compound, theory, remark, reaction threshold energy from thermochemistry at 0 K [eV]
electron-impact ion-pair formation from gas-phase SiCl3(NSi2H6) giving SiCl2(NSi2H6)⁺ and Cl⁻, CCSD(T)//ωB97X-D3(BJ), not checked against measurements, 8.11
the gas-phase ion-pair formation e⁻ + [LiBr]2 → LiBr⁺ + LiBr⁻ + e⁻, CCSD(T)//ωB97X-D3(BJ), not checked against measurements, 10.38
the gas-phase dissociative ionization e⁻ + AsMe2Ph → AsMePh + CH3⁺ + 2 e⁻, PBE0-D3(BJ)//ωB97X-D3(BJ), not checked against measurements, 12.57
gas-phase ion-pair formation e⁻ + Si(nBu)Cl2 → Si(nBu)Cl⁺ + Cl⁻ + e⁻, ωB97M-V//ωB97X-D3(BJ), not checked against measurements, 7.66